First-principles data

With PBEsol ΔSCF on r2SCAN geometries, we obtain for S on Si's site next to Se on Si's site in diamond cubic Si in Fd-3m (charge +2, atom: S with 3 Si at 2.28 to 2.29 Å, part of the defect) (remark: such values missed their lab check, which had only other elements; one k-point can split like atoms by about 0.3 eV; less sure, as charge may have moved towards the hole) a S 2p XPS chemical shift vs. S on the Si site (q = 0) of 0.49 eV.